Computed values

* NiO$_{2}$ (nickel dioxide) (Fm$\bar{3}$m): MS0 (remark: doubtful: it includes the strain energy of another functional's geometry) formation energy per atom -0.29 eV atom⁻¹
* PtIn4 (Im-3m): optB86b-vdW formation energy per atom -0.06 eV atom⁻¹
* Pb2 Se3 Te1 Zn2 (P3m1): WC (remark: doubtful: it includes the strain energy of another functional's geometry) formation energy per atom -0.37 eV atom⁻¹
* As1 Mg1 P1 Sn1 (I2$_{1}$2$_{1}$2$_{1}$): TPSS formation energy per atom -0.36 eV atom⁻¹
* Ti2SSeTe2 (R3m): optB88-vdW (remark: doubtful: it includes the strain energy of another functional's geometry) formation energy per atom -0.93 eV atom⁻¹
* Ba3 O4 Pb1 (Amm2): SCAN formation energy per atom -2.48 eV atom⁻¹
* U3Ru2NiAl3 (P-62m): MACE-MPA-0 (machine-learned potential) formation energy per atom -0.36 eV atom⁻¹
* HfVW2N2 (Amm2): MACE-MPA-0 (machine-learned potential) formation energy per atom -0.56 eV atom⁻¹
* Os2 Pu1 Si2 (I4/mmm): DFT-PBEsol formation energy per atom -0.61 eV atom⁻¹
* Fe2 Mn1 (Fmmm): DFT (r2SCAN) (remark: doubtful: it includes the strain energy of another functional's geometry) formation energy per atom 0.23 eV atom⁻¹
* In4 Nb1 Rh6 Ti1 (Cmmm): vdW-DF3-opt2 (remark: doubtful: it includes the strain energy of another functional's geometry) formation energy per atom -0.48 eV atom⁻¹
* AlGa4NSb4 (R3m): MS1 (remark: doubtful: it includes the strain energy of another functional's geometry) formation energy per atom 0.04 eV atom⁻¹